{"formula": "GaIn3O6", "sg": "Ia-3", "case": "(332) facet", "xc": "DFT-r2SCAN", "surface energy σ [J m-2]": 1.12}
{"formula": "Al4Ti8CN3", "sg": "P-3m1", "case": "(10-12) facet", "xc": "DFT-r2SCAN", "surface energy σ [J m-2]": 2.09}